{"formula": "InTa3", "sg": "P4/mmm", "case": "+1.2% biaxial strain in the (100) plane", "xc": "r2SCAN", "D(E) averaged from about 0.2 eV below to about 0.2 eV above E_F [states/eV per atom]": 0.535, "average Fermi velocity [10⁵ m/s]": 3.950, "strain-induced change in total energy [meV/atom]": 3.537, "mean biaxial stress (tension positive) [GPa]": 2.680}
{"formula": "VCuO3", "sg": "Cmcm", "xc": "LDA", "D(E) averaged from about 0.2 eV below to about 0.2 eV above E_F [states/eV per atom]": 0.285}
{"formula": "MnPtCu2", "sg": "I4/mmm", "case": "+1.5% uniaxial strain along [110]", "xc": "PBEsol", "D(E) averaged from about 0.2 eV below to about 0.2 eV above E_F [states/eV per atom]": 0.413, "average Fermi velocity [10⁵ m/s]": 5.870, "spin polarization around the Fermi energy [%]": -14.37, "largest atomic spin magnetic moment [Bohr magnetons]": 3.665, "strain-induced change in total energy [meV/atom]": 1.602, "σ (uniaxial, tension positive) [GPa]": 2.633}
{"formula": "Ru4ZrMg", "sg": "F-43m", "case": "+2% biaxial strain in the (001) plane", "xc": "PBEsol", "D(E) averaged from about 0.2 eV below to about 0.2 eV above E_F [states/eV per atom]": 1.128, "strain-induced change in total energy [meV/atom]": 5.646, "mean biaxial stress (tension positive) [GPa]": 2.991}
{"formula": "VPd2Zn", "sg": "P4/mmm", "xc": "r2SCAN", "D(E) averaged from about 0.2 eV below to about 0.2 eV above E_F [states/eV per atom]": 0.608, "average Fermi velocity [10⁵ m/s]": 4.231, "ħω_p (directional average) [eV]": 5.000, "Drude ħω_p (ab-plane component) [eV]": 4.872, "Drude plasma energy ħω_p along the c axis [eV]": 5.248, "direction-averaged ρλ [10⁻¹⁶ Ω m²]": 10.19}
{"formula": "AlCo3Ti2", "sg": "R-3m", "xc": "HSE06", "D(E) averaged from about 0.2 eV below to about 0.2 eV above E_F [states/eV per atom]": 0.469, "shear modulus (VRH average) [GPa]": 91.68, "Young's modulus E in the Hill approximation [GPa]": 236.8, "elastic stiffness c11 [GPa]": 337.9, "elastic stiffness c12 [GPa]": 60.32, "elastic stiffness c13 [GPa]": 141.7}
{"formula": "Mg2La", "sg": "Fd-3m", "xc": "PBEsol", "remark": "doubtful", "D(E) averaged from about 0.2 eV below to about 0.2 eV above E_F [states/eV per atom]": 0.965}
{"formula": "AlCu2Rh", "sg": "P4/mmm", "xc": "HSE06", "D(E) averaged from about 0.2 eV below to about 0.2 eV above E_F [states/eV per atom]": 0.209, "average Fermi velocity [10⁵ m/s]": 8.218}
{"formula": "Ga3RhCa", "sg": "I4mm", "xc": "optB88-vdW", "D(E) averaged from about 0.2 eV below to about 0.2 eV above E_F [states/eV per atom]": 0.508}
{"formula": "W2Ti", "sg": "Cmme", "xc": "LAK", "D(E) averaged from about 0.2 eV below to about 0.2 eV above E_F [states/eV per atom]": 1.006}
{"formula": "Al2ScSi", "sg": "I4/mmm", "xc": "PBEsol", "D(E) averaged from about 0.2 eV below to about 0.2 eV above E_F [states/eV per atom]": 0.297, "average Fermi velocity [10⁵ m/s]": 7.403, "shear modulus (VRH average) [GPa]": 73.79, "Young's modulus E in the Hill approximation [GPa]": 176.5, "elastic stiffness c11 [GPa]": 173.9, "elastic stiffness c12 [GPa]": 101.8}
{"formula": "PbInIr2", "sg": "P4/mmm", "xc": "WC", "D(E) averaged from about 0.2 eV below to about 0.2 eV above E_F [states/eV per atom]": 0.382, "average Fermi velocity [10⁵ m/s]": 6.849}